Simulation summary

gaseous Rh(CH3S)(chd), chd: 1,3-cyclohexadiene; ωB97X-D3(BJ); dipole moment 3.55 D
a-SiO$_{2}$ with 4.1 surface OH sites per nm², band of the C-C stretch of CH3 bonded to C (mixed with the N-C stretch of CH2 bonded to C and N; the lower in wavenumber of 2 such; one mode per cell) at the reacting site before the step O-H* + (O)2Hf(NEtMe)2* → (O)3Hf(NEtMe)* + HNEtMe (earlier: Hf(NEtMe)4 binds at O-H and loses NEtMe as HNEtMe, then the grafted group loses NEtMe as HNEtMe to another O-H), lateral cell size 1.5 nm²; PBEsol (remark: one small patch, and a learned potential made the glass); mean length of the stretching bonds 1.522 Å
Ru (space group P6$_{3}$/mmc), Nb randomly substituted for Ru, concentration of 6.2 per 100 host sites; PBEsol; shortest distance from Nb to the nearest Nb 2.79 Å; shortest distance from Nb to the nearest Ru 2.57 Å; shortest distance from Ru to the nearest Ru 2.57 Å
HfZrO$_{4}$ (space group Pc), complex formed by a W-on-Hf substitution and an Al-on-Hf substitution, polar orthorhombic phase, Hf and Zr in alternate (001) planes, charge 0, spin 1/2, about C1 symmetry, nucleus: Zr with 7 O at 2.06 to 2.27 Å, 3.39 Å from the atom with the most spin; HSE06 (remark: not checked against measurements); quadrupole coupling eQVzz/h of ⁹¹Zr 35.6 MHz; field-gradient asymmetry η 0.55
aqueous cleavage of the Si-Si bond of SiH$_{2}$-Si on an edge of a ten-atom silicon cage capped with H, as on a (100) face (a cluster model of silicon), by F⁻ with NH$_{4}$⁺, reactants plus 3 explicit H2O, preformed etchant complex conc. 1 M, associative mechanism; r2SCAN-D4/SMD//B3LYP-D4 (remark: this method missed its lab check; the change with temperature is unreliable); log10 of the Eyring rate per bond in s⁻¹ (80 °C, 1 mol/L of preassociated etchant) -3.3
zincblende ZnS, Cr-on-Zn substitution, total spin moment of 4 μB in the 0 charge state and 5 μB in the -1 charge state; DD-r2SCAN (remark: such values missed their lab check); emission width at 0 K (electron capture at charge 0) 0.20 eV
reaction Al(C$_{2}$H$_{5}$)(acac)* → Al(C$_{2}$H$_{5}$)* + acac* on Al-terminated Ni$_{2}$Al$_{3}$(10$\bar{1}$1), acac: acetylacetonate; harmonic transition-state theory on rev-vdW-DF2 (remark: this method missed its lab check on barriers); log10 of the forward rate constant in s⁻¹ (200 °C) -0.2; log10 of the forward rate constant in s⁻¹ (300 °C) 2.2; log10 of the forward rate constant in s⁻¹ (400 °C) 3.8; log10 of the backward rate constant in s⁻¹ (300 °C, per site at unit coverages) 3.7
Ni atom dissolved interstitially in amorphous In$_{2}$O$_{3}$, energetically preferred site of each cell, arithmetic mean over cells; PBEsol on r2SCAN geometries (remark: not checked against measurements; a learned potential made the glass; charge or spin leaves the guest in some cells; an electronic state is unsure; this method may prefer other sites); transition level above valence band (+3/+2) 0.52 eV
Si-rich a-SiN:H with 13 at.% H (Si$_{52}$N$_{56}$H$_{16}$ model), one H2 molecule, one amorphous cell, at the diffusion path's bottleneck, nearest atom 1.35 Å from its center in the gas-free matrix, minimum penetrant–matrix distance H–H 1.55 Å; r2SCAN on r2SCAN+rVV10 geometries (remark: not checked against measurements; the glass is a bond-switching model; what the saddle joins is unconfirmed; a lower path may be missing; the top is approximate, as no saddle converged); barrier to permeation (highest point of the easiest path through the glass, relative to the free gas) 2.23 eV; barrier to diffusion (highest point of the easiest path through the glass, relative to the lowest site) 2.21 eV
polar o-ZrO$_{2}$ co-doped with cation-site Y (3.12%) and anion-site H (1.56%), unstressed, disorder represented by a single Zr$_{31}$YO$_{63}$H quasirandom cell; PBEsol (remark: not checked against measurements); Hill bulk modulus 205 GPa; Hill shear modulus 101 GPa
interstitial H in amorphous In-W-Zn oxide (In:W:Zn = 3:1:2), 155-atom sample no. 6, Fermi level at the conduction band minimum, against ½H2; r2SCAN (remark: a learned potential made the glass; not checked against measurements; includes a lasting rearrangement of the glass); formation energy at the most stable site (charge -1, as a hydroxyl beside two trapped electrons) -0.99 eV
β-Si3N4(0001) with 6.0 NH2 and 6.0 NH per nm², reaction N-Si(SiCl3)Cl2* + NH2 → N-Si(SiCl3)Cl(NH2)* + Cl (ligand's substitution by a radical; following N-H* + Si2Cl6 → N-Si(SiCl3)Cl2* + HCl; the grafted Si is bonded to one NH of the surface; SiCl3 = trichlorosilyl), 1.50 nm² cell; HSE06-D3(BJ)//r2SCAN+rVV10 (remark: not checked against measurements; a barrierless path may exist; a state is metallic, and so sensitive to the k-mesh; its electronic state is in doubt); reverse barrier (from the adsorbed products) 1.00 eV; overall barrier (largest rise from any state to a later one, desorption included) 0.80 eV
CH$_{3}$ on Si-terminated tetragonal MoSi$_{2}$(112) with 6.5 preadsorbed Br atoms per nm², simulation cell of 1.24 nm² in the surface plane; r2SCAN+rVV10//rev-vdW-DF2 (remark: the same calculation in rev-vdW-DF2 missed its lab check on clean surfaces; the surface itself rearranges; the layer rearranges into a higher form than its reference, and a lower one may exist; the layer has a lower arrangement that the search missed); adsorption energy (negative if bound) -2.54 eV; change in adsorption energy from the clean surface (positive if weaker) 0.26 eV
amorphous In-Zn oxide (In:Zn = 1:1), O atom (neighbours Zn at 1.87 Å (which has 3 O), Zn at 1.94 Å (4 O), Zn at 2.03 Å (4 O), Zn at 2.14 Å (4 O); 2.28 Å from the defect) at an O vacancy (charge +2; the missing O was bonded to 1 In and 2 Zn; nearest metals Zn at 2.1 Å, Zn at 2.1 Å, In at 2.5 Å, In at 3.4 Å and Zn at 3.5 Å); LAK on r2SCAN geometries (remark: such values missed their lab check; a learned potential made the glass); quadrupole coupling C_Q of ¹⁷O 4.05 MHz; field-gradient asymmetry η 0.73
bare CoSi2(111), ending in a Si-Co-Si trilayer, Br atom (in Br3Ti; bonded to Ti, and to Si of the surface; one of 2 alike) of reacted TiBr4 (split into Br3Ti (on Co and Si) and Br (on Co and Si)), coverage 0.91 per nm²; RPBE ΔSCF on r2SCAN+rVV10 geometries (remark: not checked against measurements; other products may be lower); core-level Br 3d5/2 binding-energy shift (relative to Br bonded to Ti in gaseous TiBr4, after adding the adsorbate-free surface's work function) -2.02 eV
Al(CH$_{3}$)$_{3}$* → Al(CH$_{3}$)$_{2}$* + CH$_{3}$* on Al-terminated θ-CuAl$_{2}$(001) with 6.8 preadsorbed I atoms per nm², simulation cell of 1.46 nm² in the surface plane; rev-vdW-DF2 (remark: this method puts whole depositions too far uphill; the surface itself rearranges); reaction energy (each species adsorbed separately) -0.03 eV
adsorbate-free Mo(110), Cl atom (in Cl3OW; bonded to W) of reacted WOCl4 (split into Cl3OW (on Mo) and Cl (on Mo)), adsorption density 0.89 nm⁻²; PBEsol ΔSCF on r2SCAN+rVV10 geometries (remark: not checked against measurements; other products may be lower); core-level Cl 2p3/2 binding-energy shift (relative to Cl bonded to W in gaseous WOCl4, after adding the adsorbate-free surface's work function) -2.69 eV
interstitial hydrogen in amorphous indium tantalum oxide (In:Ta = 5:1); r2SCAN (remark: a learned potential made the glass; not checked against measurements; some of its traps are shallow in r2SCAN, and may ionise in a larger cell); standard deviation over sites of the energy as a hydroxyl beside two trapped electrons less that as a hydride (charge -1) 0.47 eV
amorphous In-Ga-Zn oxide (In:Ga:Zn = 1:4:1), O atom (neighbours Ga at 1.87 Å (which has 4 O), Ga at 1.89 Å (5 O), Ga at 2.14 Å (6 O)), defect-free, quenched sample 6; r2SCAN (remark: not checked against measurements; a learned potential made the glass); initial-state O 1s binding-energy shift (relative to its element's mean in the defect-free film) -0.35 eV
clean Ge(100)-p(2×2) surface with asymmetric dimers, N atom (bonded to 2 C and Hf) of intact adsorbed HfCp(NMe2)3, adsorption density 0.78 nm⁻²; PBEsol ΔSCF on r2SCAN+rVV10 geometries (remark: its lab check passed, but had no case like this; partly dissociated, with a bond stretched by over 18%); core-level N 1s binding energy (from the vacuum level of the adsorbate-free surface, calibrated to one measured line) 403.11 eV
a-Y$_{2}$Si$_{2}$O$_{7}$, one Kr atom, at the minimum-energy site of one simulation cell, centre 2.5 Å from the closest atom of the guest-free glass, closest contact Kr···O = 2.76 Å; r2SCAN+rVV10 (remark: not checked against measurements; a learned potential made the glass); solution energy (from the free gas, negative if bound) 0.74 eV; zero-point correction to the solution energy 0.02 eV
one additional Ar atom incorporated in an amorphous TiSi matrix, ensemble average over cells, tunneling effects ignored; PBEsol + harmonic transition-state theory on rescaled r2SCAN geometries and vibrations (remark: not checked against measurements; a site's energy may be too low, if the glass itself settled; a most stable site has a host atom moved to another place, and a lower one may have been missed; the chain of hops may not join up in DFT; for H in metallic glasses such barriers are mostly above the measured ones; a learned potential made the glass; may be off by several orders of magnitude); log10 of the diffusivity in m²/s (25 °C) -52.2; log10 of the diffusivity in m²/s (100 °C) -43.1; log10 of the diffusivity in m²/s (400 °C) -27.2
IrCp(CO)2 adsorbed on Ir(211) precovered with 5.5 H per nm², simulation cell of 1.82 nm² in the surface plane; r2SCAN+rVV10//rev-vdW-DF2 (remark: the same calculation in rev-vdW-DF2 missed its lab check on clean surfaces; an adsorbate's ring lies on the surface, and has nearly left its metal); adsorption energy (negative if bound) -4.24 eV
hydroxylated anatase TiO2(001), with 4.7 terminal OH per nm², surface Ti atom (bonded to 5 O, and to O of the adsorbate; 1.5 Å below the adsorbate-free surface's top heavy atom) beside the adsorbed product of the step O-Ti(OMe)3* + H2O → O-Ti(OH)(OMe)2* + MeOH (earlier: Ti(OMe)4 monomer binds at O-H and loses OMe as MeOH), coverage 0.78 per nm²; r2SCAN+rVV10 (remark: the real surface's full reconstruction is left out; the product may have lower forms); shortest bond length Ti-O 1.90 Å; longest bond length Ti-O 2.03 Å; bond length Ti-O (to the adsorbate) 2.00 Å
TaN (space group P$\bar{6}$m2), WC prototype, fully relaxed shear in the (11$\bar{2}$0)[0001] slip system; RPBE (remark: not checked against measurements; in r2SCAN an instability sets in before the peak); engineering shear strain at the peak stress 23.2 %
fluorinated α-Al2O3(1-102), with 8.2 terminal F and 8.2 bridging F per nm², recoil ejection of AlF3 from the surface, kick along the outward normal to the group AlF3 as a whole with ligands that it shared with its neighbours, which has 3 Al-O and 4 F-Al bonds to the surface and whose Al lies 1.57 Å below the highest atom, 1.22 nm² cell at 0 K; r2SCAN (remark: not checked against measurements); frozen-atom removal energy (to take neutral AlF3 far away with every atom frozen) 11.35 eV
reaction Rh(C2H4)2(Cp)* → Rh(cyclo[CCHCHCHCH])(C2H4)2* + H* on Rh(211) precovered with 7.9 O per nm², simulation cell of 1.78 nm² in the surface plane; RPBE//rev-vdW-DF2 (remark: the layer rearranges into a higher form than its reference, and a lower one may exist; an adsorbate's ring lies on the surface, and has nearly left its metal; an adsorbed state may be short-lived; the barrier may be too high, as the path starts above the reactants' lowest state; the reactant is unbound in this method, so this means little); activation barrier from the adsorbed reactant 1.52 eV
indium gallium oxide (amorphous, 1 In per 5 Ga), O atom (bonded to 1 In and 2 Ga; 2.80 Å from the defect) at an O vacancy holding one H (charge +1; as H on metal; the missing O was bonded to 1 In and 2 Ga; nearest metals Ga at 1.7 Å, In at 2.1 Å, Ga at 2.3 Å, Ga at 3.2 Å and Ga at 3.4 Å); r2SCAN (remark: not checked against measurements; a learned potential made the glass; without the cell's charged background, about 0.2 eV higher per unit of positive charge; with the core hole its sign may differ); initial-state O 1s binding-energy shift (relative to its element's mean in the defect-free film) 0.38 eV; initial-state O 1s binding-energy shift (relative to the same atom without the defect) 0.09 eV
fluorinated ZnO(10$\bar{1}$0) (wurtzite) with F at 11.9 per nm², surface Zn atom (bonded to 2 O and 2 F, and to O of the adsorbate; 2.6 Å below the adsorbate-free surface's top heavy atom) beside reacted hexafluoroacetylacetone (enol) (split into C5HF6O2 (on Zn) and H (on O)), adsorption density 0.75 nm⁻²; r2SCAN+rVV10 (remark: the surface is metastable, as it has a lower form; other products may be lower); shortest bond length Zn-O 1.95 Å; longest bond length Zn-O 2.00 Å; shortest bond length Zn-F 1.97 Å; longest bond length Zn-F 2.00 Å; bond length Zn-O (to the adsorbate) 2.19 Å
gas-phase dissociation Y(NH2)(NEtMe)2⁻ → Y(NH2)(NEtMe)⁻ + NEtMe; ωB97M-V//ωB97X-D3(BJ) (remark: not checked against measurements); dissociation energy at 0 K 3.10 eV
antiferrodistortive SrTiO$_{3}$, complex formed by the H interstitial and a Na-on-Sr substitution, charge 0, atom: Sr with 1 H at 2.54 Å and 12 O at 2.62 to 2.94 Å, 2.5 Å from the defect; r2SCAN; Bader charge of Sr (ground state) 1.62 e; change in the Bader charge of Sr (from the perfect crystal) -0.01 e
rutile SnO$_{2}$, complex formed by an In-on-Sn substitution and an In-on-Sn substitution, charge 0, spin 1, about Cs symmetry, nucleus: In with 6 O at 2.07 to 2.30 Å, part of the defect, 2.25 Å from the atom with the most spin; DD-PBE0 on HSE06 geometries (remark: the isotropic part lacks core polarization); isotropic ¹¹⁵In hyperfine coupling a -50.6 MHz; axial ¹¹⁵In hyperfine coupling b (A∥ = a + 2b) -1.13 MHz